{"formula": "Al(111) on SiC(110) (zinc blende structure)", "xc": "r2SCAN+rVV10", "remark": "this method failed its lab check", "separation work [J/m^2]": 2.57, "work of adhesion (lesser of the work of separation and twice the metal surface energy) [J/m^2]": 2.06, "wetting angle θ [°]": 0, "experimental value": "Al on SiC: work of adhesion = 1.45 J/m² (1373 K, liquid metal)"}
{"formula": "CrB₄(101) (Pnnm) on Ge(100) (Fd3̄m)", "xc": "r2SCAN+rVV10", "remark": "this method failed a lab check: work of separation", "ideal work of separation (W_sep) [J/m^2]": 1.97}
{"formula": "crystalline MoTi on amorphous HfO2 with 2 O/nm² between them", "xc": "r2SCAN", "remark": "a learned potential made the glass", "vacuum work function of the separated metal slab [eV]": 4.612, "rigid work of separation [J/m^2]": 3.554}
{"formula": "BiOBr monolayer supported on Ti(0001)", "xc": "r2SCAN+rVV10 with HSE06 band edges", "remark": "the sheet didn't stay whole; this method failed a lab check: a barrier's change between two contacts, against spectra", "φBp [eV]": 2.915}
{"formula": "Ta2Si on Si(111), with segregated H", "xc": "r2SCAN with HSE06 band edges", "remark": "this method failed its lab check", "φBn [eV]": 0.54, "φBp [eV]": 0.58}
{"formula": "Zr₅Te₄(110) (I4/m) on CaI₂(0001) (P3̄m1)", "xc": "r2SCAN+rVV10", "shortest interatomic distance across the interface [Å]": 3.62, "potential step due to the interface dipole [eV]": 0.31}
{"formula": "TiAl(101)/Sc₂O₃(110) (bixbyite structure) stack", "xc": "r2SCAN+rVV10 with HSE06 band edges", "φBn [eV]": 1.17}
{"formula": "NaTmS₂(0001) (R3̄m)/CaF₂(111) (Fm3̄m) interface", "xc": "r2SCAN+rVV10 with HSE06 band edges", "remark": "4f levels left out", "valence band lineup (NaTmS₂ measured from CaF₂) [eV]": 5.29, "conduction band lineup (NaTmS₂ measured from CaF₂) [eV]": -1.03}